Relaxed structures from a DFT study of OH adsorbed on Ir(211) precovered with 1.6 (Cp) per nm²

They can include metastable forms and reference structures, such as a clean host or a free molecule. Learned potentials proposed many of the starting structures, and made any amorphous part.

A slab (C15H16Ir120O), relaxed in rev-vdW-DF2 with the first 60 atoms held:
152
Lattice="13.643 0 0 -2.7286 13.3674 0 0 0 25" pbc="T T F"
Ir 6.822 0 6
Ir -0.273 1.337 6
Ir 6.276 2.674 6
Ir -0.819 4.01 6
Ir 5.73 5.347 6
Ir -1.364 6.684 6
Ir 5.184 8.02 6
Ir -1.91 9.357 6
Ir 4.639 10.694 6
Ir -2.456 12.031 6
Ir 2.183 0.446 6.788
Ir 8.732 1.782 6.788
Ir 1.637 3.119 6.788
Ir 8.186 4.456 6.788
Ir 1.091 5.792 6.788
Ir 7.64 7.129 6.788
Ir 0.546 8.466 6.788
Ir 7.094 9.803 6.788
Ir 0 11.139 6.788
Ir 6.549 12.476 6.788
Ir 11.187 0.891 7.575
Ir 4.093 2.228 7.575
Ir 10.642 3.565 7.575
Ir 3.547 4.901 7.575
Ir 10.096 6.238 7.575
Ir 3.002 7.575 7.575
Ir 9.55 8.912 7.575
Ir 2.456 10.248 7.575
Ir 9.004 11.585 7.575
Ir 1.91 12.922 7.575
Ir 0 0 8.363
Ir 6.549 1.337 8.363
Ir -0.546 2.674 8.363
Ir 6.003 4.01 8.363
Ir -1.091 5.347 8.363
Ir 5.457 6.684 8.363
Ir -1.637 8.02 8.363
Ir 4.912 9.357 8.363
Ir -2.183 10.694 8.363
Ir 4.366 12.031 8.363
Ir 9.004 0.446 9.151
Ir 1.91 1.782 9.151
Ir 8.459 3.119 9.151
Ir 1.364 4.456 9.151
Ir 7.913 5.792 9.151
Ir 0.819 7.129 9.151
Ir 7.367 8.466 9.151
Ir 0.273 9.803 9.151
Ir 6.822 11.139 9.151
Ir -0.273 12.476 9.151
Ir 4.366 0.891 9.938
Ir 10.914 2.228 9.938
Ir 3.82 3.565 9.938
Ir 10.369 4.901 9.938
Ir 3.274 6.238 9.938
Ir 9.823 7.575 9.938
Ir 2.729 8.912 9.938
Ir 9.277 10.248 9.938
Ir 2.183 11.585 9.938
Ir 8.732 12.922 9.938
Ir 13.346 1.334 10.711
Ir 6.246 2.662 10.716
Ir 12.796 4.011 10.714
Ir 5.704 5.349 10.722
Ir 12.255 6.683 10.725
Ir 5.164 8.022 10.724
Ir 11.71 9.354 10.728
Ir 4.612 10.683 10.733
Ir 11.162 12.016 10.722
Ir 4.065 13.362 10.718
Ir 2.151 0.434 11.458
Ir 8.696 1.772 11.45
Ir 1.606 3.117 11.453
Ir 8.154 4.459 11.458
Ir 1.067 5.798 11.46
Ir 7.616 7.138 11.479
Ir 0.528 8.47 11.477
Ir 7.078 9.787 11.478
Ir -0.017 11.121 11.476
Ir 6.524 12.46 11.451
Ir 11.187 0.88 12.247
Ir 4.083 2.256 12.288
Ir 10.646 3.549 12.271
Ir 3.551 4.907 12.277
Ir 10.107 6.255 12.28
Ir 3.011 7.576 12.323
Ir 9.552 8.915 12.29
Ir 2.459 10.24 12.288
Ir 9.016 11.588 12.315
Ir 1.919 12.906 12.279
Ir 13.091 2.668 13.129
Ir 6.01 3.998 13.093
Ir 12.55 5.347 13.144
Ir 5.459 6.69 13.108
Ir -1.634 8.024 13.126
Ir 4.919 9.362 13.138
Ir -2.176 10.69 13.128
Ir 4.367 12.03 13.134
Ir 10.905 13.364 13.115
Ir 6.543 1.334 13.151
Ir 8.944 0.444 13.769
Ir 1.884 1.778 13.774
Ir 8.438 3.099 13.773
Ir 1.311 4.43 13.752
Ir 7.898 5.753 13.759
Ir 0.789 7.095 13.766
Ir 6.79 11.178 13.763
Ir -0.318 12.503 13.759
Ir 7.314 8.447 13.911
Ir 0.209 9.797 13.907
Ir 4.262 0.866 14.488
Ir 10.833 2.254 14.538
Ir 10.278 4.843 14.496
Ir 8.648 12.929 14.529
Ir 3.784 3.511 14.634
Ir 3.224 6.186 14.565
Ir 9.752 7.512 14.56
Ir 2.641 8.88 14.564
Ir 9.191 10.26 14.561
Ir 2.089 11.61 14.557
O 11.54 0.988 16.082
C 7.522 8.493 16.095
C 0.392 9.859 16.085
H 12.491 1.18 16.21
H 6.147 4.522 16.18
C 5.064 4.584 16.282
C 4.316 5.859 16.372
C 8.616 7.507 16.389
C 1.475 8.864 16.375
C 8.146 9.827 16.389
C 1.03 11.185 16.383
H 6.522 8.298 16.502
H -0.612 9.664 16.482
C 2.881 4.013 16.641
C 2.925 5.501 16.592
C 4.225 3.503 16.721
H 8.402 6.5 16.748
H 4.795 6.776 16.721
H 1.232 7.858 16.717
C 9.844 8.211 16.657
C 2.709 9.551 16.66
C 9.551 9.655 16.657
H 7.555 10.672 16.744
C 2.432 10.999 16.659
H 0.444 12.035 16.735
H 1.993 3.452 16.927
H 4.552 2.541 17.111
H 2.207 6.099 17.154
H 10.709 7.784 17.166
H 3.561 9.121 17.189
H 10.182 10.386 17.165
H 3.074 11.721 17.163

A slab (C15H16Ir120O), relaxed in rev-vdW-DF2 with the first 60 atoms held:
152
Lattice="13.643 0 0 -2.7286 13.3674 0 0 0 25" pbc="T T F"
Ir 6.822 0 6
Ir -0.273 1.337 6
Ir 6.276 2.674 6
Ir -0.819 4.01 6
Ir 5.73 5.347 6
Ir -1.364 6.684 6
Ir 5.184 8.02 6
Ir -1.91 9.357 6
Ir 4.639 10.694 6
Ir -2.456 12.031 6
Ir 2.183 0.446 6.788
Ir 8.732 1.782 6.788
Ir 1.637 3.119 6.788
Ir 8.186 4.456 6.788
Ir 1.091 5.792 6.788
Ir 7.64 7.129 6.788
Ir 0.546 8.466 6.788
Ir 7.094 9.803 6.788
Ir 0 11.139 6.788
Ir 6.549 12.476 6.788
Ir 11.187 0.891 7.575
Ir 4.093 2.228 7.575
Ir 10.642 3.565 7.575
Ir 3.547 4.901 7.575
Ir 10.096 6.238 7.575
Ir 3.002 7.575 7.575
Ir 9.55 8.912 7.575
Ir 2.456 10.248 7.575
Ir 9.004 11.585 7.575
Ir 1.91 12.922 7.575
Ir 0 0 8.363
Ir 6.549 1.337 8.363
Ir -0.546 2.674 8.363
Ir 6.003 4.01 8.363
Ir -1.091 5.347 8.363
Ir 5.457 6.684 8.363
Ir -1.637 8.02 8.363
Ir 4.912 9.357 8.363
Ir -2.183 10.694 8.363
Ir 4.366 12.031 8.363
Ir 9.004 0.446 9.151
Ir 1.91 1.782 9.151
Ir 8.459 3.119 9.151
Ir 1.364 4.456 9.151
Ir 7.913 5.792 9.151
Ir 0.819 7.129 9.151
Ir 7.367 8.466 9.151
Ir 0.273 9.803 9.151
Ir 6.822 11.139 9.151
Ir -0.273 12.476 9.151
Ir 4.366 0.891 9.938
Ir 10.914 2.228 9.938
Ir 3.82 3.565 9.938
Ir 10.369 4.901 9.938
Ir 3.274 6.238 9.938
Ir 9.823 7.575 9.938
Ir 2.729 8.912 9.938
Ir 9.277 10.248 9.938
Ir 2.183 11.585 9.938
Ir 8.732 12.922 9.938
Ir 6.791 0.005 10.723
Ir 13.344 1.338 10.723
Ir 6.256 2.674 10.724
Ir 12.802 4.006 10.727
Ir 5.704 5.338 10.732
Ir 12.255 6.671 10.724
Ir 5.157 8.011 10.717
Ir 11.71 9.354 10.714
Ir 4.61 10.685 10.716
Ir 11.158 12.03 10.712
Ir 7.063 9.793 11.448
Ir 2.154 0.446 11.457
Ir 8.7 1.79 11.481
Ir 1.615 3.127 11.474
Ir 8.169 4.441 11.477
Ir 1.077 5.78 11.48
Ir 7.618 7.114 11.452
Ir 0.519 8.452 11.462
Ir -0.03 11.132 11.454
Ir 6.514 12.479 11.457
Ir 9.55 8.902 12.248
Ir 11.195 0.909 12.282
Ir 4.102 2.246 12.282
Ir 10.643 3.572 12.289
Ir 3.546 4.91 12.288
Ir 10.11 6.242 12.315
Ir 3.005 7.576 12.32
Ir 2.456 10.245 12.272
Ir 9.009 11.572 12.27
Ir 1.915 12.893 12.292
Ir 13.631 0.003 13.129
Ir 6.541 1.341 13.146
Ir -0.544 2.678 13.127
Ir 6.008 4.016 13.131
Ir -1.084 5.344 13.127
Ir 5.46 6.685 13.142
Ir -1.638 8.023 13.129
Ir 4.916 9.355 13.111
Ir 11.451 10.702 13.129
Ir 4.37 12.027 13.092
Ir 8.984 0.405 13.76
Ir 1.878 1.742 13.758
Ir 7.882 5.833 13.763
Ir 0.779 7.153 13.768
Ir 7.311 8.466 13.769
Ir 0.216 9.808 13.755
Ir 6.804 11.12 13.771
Ir -0.301 12.47 13.773
Ir 8.403 3.103 13.905
Ir 1.304 4.435 13.907
Ir 4.257 0.874 14.491
Ir 9.745 7.584 14.53
Ir 9.195 10.276 14.538
Ir 8.639 12.865 14.496
Ir 10.839 2.167 14.559
Ir 3.745 3.504 14.563
Ir 10.279 4.913 14.563
Ir 3.18 6.231 14.559
Ir 2.67 8.943 14.56
Ir 2.129 11.621 14.636
C 8.6 3.141 16.09
C 1.494 4.454 16.085
O 9.903 9.01 16.085
H 10.854 9.204 16.211
H 4.704 11.642 16.168
C 3.738 11.152 16.271
C 9.694 2.156 16.383
C 2.601 3.485 16.386
C 9.222 4.474 16.387
C 2.098 5.795 16.37
C 3.57 9.683 16.357
H 7.596 2.936 16.483
H 0.494 4.239 16.481
C 2.156 9.447 16.594
C 1.513 10.79 16.648
H 9.477 1.147 16.736
H 2.395 2.475 16.742
C 10.921 2.86 16.658
C 3.816 4.209 16.662
C 10.627 4.304 16.659
H 8.63 5.32 16.738
C 3.504 5.65 16.657
H 1.479 6.626 16.708
H 4.39 9.038 16.676
C 2.536 11.8 16.722
H 0.477 10.948 16.941
H 2.447 12.811 17.115
H 11.784 2.433 17.169
H 4.686 3.799 17.175
H 11.254 5.034 17.172
H 4.12 6.383 17.18
H 1.751 8.611 17.166

A slab (C15H16Ir120O), relaxed in rev-vdW-DF2 with the first 60 atoms held:
152
Lattice="13.643 0 0 -2.7286 13.3674 0 0 0 25" pbc="T T F"
Ir 6.822 0 6
Ir -0.273 1.337 6
Ir 6.276 2.674 6
Ir -0.819 4.01 6
Ir 5.73 5.347 6
Ir -1.364 6.684 6
Ir 5.184 8.02 6
Ir -1.91 9.357 6
Ir 4.639 10.694 6
Ir -2.456 12.031 6
Ir 2.183 0.446 6.788
Ir 8.732 1.782 6.788
Ir 1.637 3.119 6.788
Ir 8.186 4.456 6.788
Ir 1.091 5.792 6.788
Ir 7.64 7.129 6.788
Ir 0.546 8.466 6.788
Ir 7.094 9.803 6.788
Ir 0 11.139 6.788
Ir 6.549 12.476 6.788
Ir 11.187 0.891 7.575
Ir 4.093 2.228 7.575
Ir 10.642 3.565 7.575
Ir 3.547 4.901 7.575
Ir 10.096 6.238 7.575
Ir 3.002 7.575 7.575
Ir 9.55 8.912 7.575
Ir 2.456 10.248 7.575
Ir 9.004 11.585 7.575
Ir 1.91 12.922 7.575
Ir 0 0 8.363
Ir 6.549 1.337 8.363
Ir -0.546 2.674 8.363
Ir 6.003 4.01 8.363
Ir -1.091 5.347 8.363
Ir 5.457 6.684 8.363
Ir -1.637 8.02 8.363
Ir 4.912 9.357 8.363
Ir -2.183 10.694 8.363
Ir 4.366 12.031 8.363
Ir 9.004 0.446 9.151
Ir 1.91 1.782 9.151
Ir 8.459 3.119 9.151
Ir 1.364 4.456 9.151
Ir 7.913 5.792 9.151
Ir 0.819 7.129 9.151
Ir 7.367 8.466 9.151
Ir 0.273 9.803 9.151
Ir 6.822 11.139 9.151
Ir -0.273 12.476 9.151
Ir 4.366 0.891 9.938
Ir 10.914 2.228 9.938
Ir 3.82 3.565 9.938
Ir 10.369 4.901 9.938
Ir 3.274 6.238 9.938
Ir 9.823 7.575 9.938
Ir 2.729 8.912 9.938
Ir 9.277 10.248 9.938
Ir 2.183 11.585 9.938
Ir 8.732 12.922 9.938
Ir 13.346 1.334 10.711
Ir 6.246 2.662 10.716
Ir 12.796 4.011 10.714
Ir 5.704 5.349 10.723
Ir 12.255 6.683 10.725
Ir 5.164 8.022 10.724
Ir 11.71 9.354 10.728
Ir 4.612 10.683 10.733
Ir 11.162 12.016 10.722
Ir 4.065 13.362 10.718
Ir 2.151 0.434 11.458
Ir 8.695 1.772 11.45
Ir 1.606 3.116 11.453
Ir 8.154 4.459 11.458
Ir 1.067 5.797 11.46
Ir 7.616 7.138 11.479
Ir 0.528 8.47 11.477
Ir 7.078 9.787 11.478
Ir -0.017 11.121 11.476
Ir 6.524 12.46 11.451
Ir 11.187 0.88 12.247
Ir 4.083 2.256 12.288
Ir 10.646 3.549 12.271
Ir 3.551 4.907 12.276
Ir 10.107 6.255 12.28
Ir 3.011 7.576 12.324
Ir 9.552 8.915 12.29
Ir 2.459 10.239 12.288
Ir 9.016 11.588 12.315
Ir 1.919 12.906 12.279
Ir 13.091 2.668 13.129
Ir 6.009 3.998 13.095
Ir 12.55 5.347 13.144
Ir 5.46 6.69 13.109
Ir -1.634 8.024 13.126
Ir 4.919 9.362 13.138
Ir -2.176 10.69 13.128
Ir 4.367 12.03 13.134
Ir 10.905 13.364 13.114
Ir 6.543 1.334 13.151
Ir 8.944 0.444 13.769
Ir 1.883 1.777 13.773
Ir 8.438 3.099 13.773
Ir 1.311 4.43 13.752
Ir 7.898 5.752 13.759
Ir 0.789 7.095 13.766
Ir 6.79 11.178 13.763
Ir -0.318 12.503 13.759
Ir 7.314 8.447 13.912
Ir 0.209 9.797 13.907
Ir 4.262 0.866 14.488
Ir 10.833 2.254 14.537
Ir 10.278 4.843 14.496
Ir 8.648 12.929 14.529
Ir 3.781 3.51 14.635
Ir 3.227 6.187 14.564
Ir 9.753 7.512 14.56
Ir 2.641 8.88 14.564
Ir 9.191 10.26 14.561
Ir 2.089 11.61 14.557
O 11.538 0.988 16.083
C 7.525 8.494 16.096
C 0.393 9.86 16.085
H 12.489 1.179 16.212
H 6.132 4.476 16.195
C 5.05 4.556 16.287
C 4.322 5.844 16.371
C 8.618 7.507 16.389
C 1.474 8.864 16.375
C 8.149 9.827 16.39
C 1.031 11.186 16.383
H 6.524 8.299 16.503
H -0.612 9.665 16.483
C 2.856 4.024 16.638
C 2.926 5.511 16.59
C 4.19 3.491 16.727
H 8.403 6.5 16.749
H 4.817 6.754 16.717
H 1.231 7.858 16.716
C 9.847 8.211 16.657
C 2.71 9.551 16.66
C 9.555 9.655 16.656
H 7.558 10.672 16.745
C 2.433 10.999 16.659
H 0.445 12.035 16.736
H 1.956 3.478 16.913
H 4.497 2.524 17.122
H 2.22 6.12 17.157
H 10.712 7.784 17.165
H 3.561 9.12 17.189
H 10.186 10.386 17.164
H 3.076 11.721 17.162
